polar orthorhombic (Pca21) HfO2 with Ca on 6.25% of the cation sites and Ta on 12.5% of the cation sites (stress-free, one quasi-random Hf26Ta4Ca2O64 cell, uniform polarization reversal with the polar and spacer layers swapping roles) was studied in r²SCAN+rVV10, where its anion switching displacement relative to the cations (mean) equals 0.566 Å and its average dynamical charge per anion along the switching path equals -1.96 e. polar orthorhombic (Pca21) Hf0.5Zr0.5O2 with Ce on 12.5% of the cation sites ((111) film at +2% biaxial strain, one quasi-random Hf14Zr14Ce4O64 cell, uniform polarization reversal with the polar and spacer layers swapping roles) was studied in r²SCAN+rVV10, where its anion switching displacement relative to the cations (mean) equals 0.496 Å and its average dynamical charge per anion along the switching path equals -1.93 e. Within r²SCAN+rVV10, polar o-HfO₂ with 6.25% of the cations replaced by Sc and 1.56% of the O sites left vacant as compensation ((111) thin film, in-plane biaxial strain -1%, one Hf₃₀Sc₂O₆₃ quasirandom supercell, homogeneous ferroelectric switching along the Pbcm path in which O²⁻ penetrates the cation planes) is found to have an anion switching displacement relative to the cations (mean) of 0.685 Å and an average dynamical charge per anion along the switching path of -2.03 e.